{"formula": "Mg2In6Sn", "sg": "P-1", "xc": "r2SCAN", "remark": "metallic, and in good metals electrons carry most of the heat", "bulk over shear modulus": 3.93, "longitudinal sound speed [km/s]": 3.06, "transverse sound speed [km/s]": 1.33, "mean sound speed [km/s]": 1.51, "Debye temperature [K]": 153, "minimum lattice thermal conductivity [W/(m K)]": 0.37}